Simulation summary

bixbyite In2O3 (space group Ia-3), Tc on In's site, charge +3, spin 1/2, on the In site with 6 O at a mean 2.19 Å, about C2 symmetry, nucleus: In with 5 O at 2.12 to 2.18 Å, 3.49 Å from the atom with the most spin, mean of 2 alike
functional: r2SCAN on HSE06 geometries
NQCC of ¹¹⁵In: 217 MHz
spin density integrated over the atom's Voronoi cell: 0.002 electrons